| crystal | symmetry | system | functional | remark | formation energy per atom relative to the parent bulk crystal at 0 K [eV/atom] | excess energy per unit nominal surface area at 0 K [J/m2] |
|---|---|---|---|---|---|---|
| Al3Ir | P6_3/mmc, No. 194 | freestanding [2-1-10]-oriented nanowire, 0.6 nm in diameter,, modeled as a periodic Al6Ir2 cell of 8 atoms | RPBE on rescaled r²SCAN geometries | not checked against measurements | 1.066 | 1.65 |